Simulation summary

MACE-MPA-0 (machine-learned potential) gives GaIn₂Sb₂As in P3m1, #156 a G_H of 19.28 GPa, a modulus of elasticity (Hill average) of 50.45 GPa, an elastic stiffness constant C11 of 76.19 GPa, an elastic stiffness constant C12 of 32.21 GPa, an elastic stiffness constant C13 of 24.74 GPa and an elastic stiffness constant C33 of 79.11 GPa.
MACE-MPA-0 (machine-learned potential) predicts that CoPdSi2 in P21 has a G_H of 55.56 GPa, a modulus of elasticity (Hill average) of 152.4 GPa, a polycrystalline Poisson's ratio ν (Hill average) of 0.371, a polycrystalline longitudinal sound velocity of 6.035 km/s, a polycrystalline shear wave velocity of 2.732 km/s and a Debye temperature Θ_D from the average sound velocity of 396.7 K.
PET-OMat-S (machine-learned potential) predicts that BAlAsN in P3m1, #156 has a G_H of 95.48 GPa, a modulus of elasticity (Hill average) of 232.5 GPa, an elastic stiffness constant C11 of 303.3 GPa, an elastic stiffness constant C12 of 64.23 GPa, an elastic stiffness constant C13 of 47.41 GPa and an elastic stiffness constant C33 of 309.5 GPa.
GFN1-xTB (tight binding) predicts that open-framework Si (Si24) has a G_H of 33.35 GPa, a modulus of elasticity (Hill average) of 86.62 GPa, a ΔE vs. the cubic diamond phase of 126.6 meV atom⁻¹, a polycrystalline Poisson's ratio ν (Hill average) of 0.299 and an empirical Vickers hardness estimate of 5.036 GPa. As measured, Si (Fd-3m) has a shear modulus of 66.6 GPa (isotropic aggregate from single-crystal data), a Young's modulus of 160 GPa (300 K, nominal value) and a Poisson's ratio of 0.28 (298 K). As measured, Si (cubic, Fd-3m) has a Knoop hardness of 1150 kgf/mm² (298 K).
MACE-MPA-0 (machine-learned potential) gives Au₂PdNiSi₄ in Pm, #6 a G_H of 32.86 GPa, a modulus of elasticity (Hill average) of 90.35 GPa, a polycrystalline Poisson's ratio ν (Hill average) of 0.375, a polycrystalline longitudinal sound velocity of 4.219 km/s, a polycrystalline shear wave velocity of 1.889 km/s and a Debye temperature Θ_D from the average sound velocity of 256.5 K.
PET-OMAD-S+D3(BJ) (machine-learned potential) gives Zn3SeTe2 in P3m1 a G_H of 24.74 GPa, a modulus of elasticity (Hill average) of 64.97 GPa, an elastic stiffness constant C11 of 92.82 GPa, an elastic stiffness constant C12 of 45.31 GPa, an elastic stiffness constant C13 of 32.39 GPa and an elastic stiffness constant C33 of 115.3 GPa.
MACE-MPA-0 (machine-learned potential) predicts that Sn2Si3C5 in R3m has a G_H of 96.37 GPa, a modulus of elasticity (Hill average) of 242.5 GPa, an elastic stiffness constant C11 of 293.8 GPa, an elastic stiffness constant C12 of 86.16 GPa, an elastic stiffness constant C13 of 91.57 GPa and an elastic stiffness constant C33 of 390.0 GPa.
PBE+D3(BJ) gives Zn₂NBr in P3m1, #156 a G_H of 16.27 GPa, a modulus of elasticity (Hill average) of 43.90 GPa, an elastic stiffness constant C11 of 133.4 GPa, an elastic stiffness constant C12 of 55.75 GPa, an elastic stiffness constant C13 of 13.21 GPa and an elastic stiffness constant C33 of 58.53 GPa.
PBEsol gives cubic CdSe in F4̄3m, #216 a G_H of 15.45 GPa, a modulus of elasticity (Hill average) of 42.20 GPa, an elastic stiffness constant C11 of 64.01 GPa, an elastic stiffness constant C12 of 46.48 GPa and an elastic stiffness constant C44 of 22.57 GPa. In the lab, CdSe (F-43m) shows a Young's modulus of 53 GPa (film, on GaSb (211)B substrate, nanoindentation). In the lab, CdSe (P63mc) shows a shear modulus of 15.3 GPa.
Stillinger-Weber (force field) gives CdS in P63mc (on the lattice of CdSe) a G_H of 36.07 GPa, a modulus of elasticity (Hill average) of 85.23 GPa, an elastic stiffness constant C11 of 94.62 GPa, an elastic stiffness constant C12 of 21.68 GPa, an elastic stiffness constant C13 of 17.57 GPa and an elastic stiffness constant C33 of 98.62 GPa. In the lab, unstrained CdS (P63mc) shows a shear modulus of 15 GPa, a Young's modulus of 41 GPa (polycrystal, 298 K) and a C33 of 93.7 GPa (300 K). In the lab, unstrained CdS (hexagonal, P63mc) shows a C11 of 87 GPa (single crystal, 298 K), a C12 of 52.08 GPa (single crystal, 298 K) and a C13 of 47.9 GPa (single crystal, 293 K, ultrasonic).
EAM (force field) gives Ni₂AuAg in P2/m, #10 a G_H of 37.13 GPa, a modulus of elasticity (Hill average) of 102.4 GPa, a polycrystalline Poisson's ratio ν (Hill average) of 0.379, a polycrystalline longitudinal sound velocity of 3.950 km/s, a polycrystalline shear wave velocity of 1.745 km/s and a Debye temperature Θ_D from the average sound velocity of 241.2 K.
LDA predicts that GeS in R3m, #160 has a G_H of 42.17 GPa, a modulus of elasticity (Hill average) of 102.2 GPa, an elastic stiffness constant C11 of 138.4 GPa, an elastic stiffness constant C12 of 30.59 GPa and an elastic stiffness constant C13 of 37.77 GPa.
PET-OMat-S (machine-learned potential) predicts that Zr₂NbWC₄ in C2/m, #12 has a G_H of 173.9 GPa, a modulus of elasticity (Hill average) of 427.7 GPa, a polycrystalline Poisson's ratio ν (Hill average) of 0.230, a polycrystalline longitudinal sound velocity of 7.468 km/s, a polycrystalline shear wave velocity of 4.424 km/s and a Debye temperature Θ_D from the average sound velocity of 639.9 K.
GFN1-xTB (tight binding) predicts that CuAu-ordered Al₀.₅Ga₀.₅As has a G_H of 29.37 GPa, a modulus of elasticity (Hill average) of 76.06 GPa and an energy per atom referenced to the Pmn21 structure of -7.07 meV atom⁻¹.
PBEsol gives In₂SiF₆ in Fm3̄m, #225 a G_H of 4.02 GPa, a modulus of elasticity (Hill average) of 11.42 GPa, an elastic stiffness constant C11 of 31.09 GPa, an elastic stiffness constant C12 of 19.99 GPa and an elastic stiffness constant C44 of 3.24 GPa.
PET-OMAD-S (machine-learned potential) predicts that K₃Cl₂Br in I4/mmm, #139 has a G_H of 8.80 GPa, a modulus of elasticity (Hill average) of 22.46 GPa, an elastic stiffness constant C11 of 28.13 GPa, an elastic stiffness constant C12 of 16.24 GPa, an elastic stiffness constant C13 of 5.87 GPa and an elastic stiffness constant C33 of 38.53 GPa.